Computed values

monoclinic In₂S₃ in No. 9 by r²SCAN + SOC -> SOC-induced valence-band spin splitting 0.00 meV, spin splitting of the conduction band 0.00 meV
orthorhombic KWO₂F₃ in No. 74 by r²SCAN + SOC -> SOC-induced valence-band spin splitting 0.00 meV, valence-band spin-splitting coefficient α 0.00 eV Å, spin splitting of the conduction band 0.00 meV, spin-splitting strength α in the conduction band 0.00 eV Å
orthorhombic BaLu₂Se₄ in No. 62 by r²SCAN + SOC -> SOC-induced valence-band spin splitting 0.00 meV, valence-band spin-splitting coefficient α 0.00 eV Å, spin splitting of the conduction band 0.00 meV, spin-splitting strength α in the conduction band 0.00 eV Å
Ba3PdAl10O20 in C2/m by r²SCAN + SOC -> SOC-induced valence-band spin splitting 0.00 meV, valence-band spin-splitting coefficient α 0.00 eV Å, spin splitting of the conduction band 0.00 meV, spin-splitting strength α in the conduction band 0.00 eV Å